First-principles data

third intermediate in the aqueous cleavage of the In-O bond of In(OH)2(H2O)-OSi(OH)3 (a cluster model of a silicate of In) by H2O2 (keeping its O-O bond), 3 further explicit waters, etchant at 1 mol/L, a path on which the metal first binds the new group; at this point: with the bond whole and a new group other than water on the metal / ωB97M-V/SMD//B3LYP-D4 / Wiberg bond index (WBI) for the In-O bond to the departing group: 0.23 / intrinsic atomic orbital (IAO) charge on the In center: 1.57 e / IAO atomic charge on the departing O atom: -0.89 e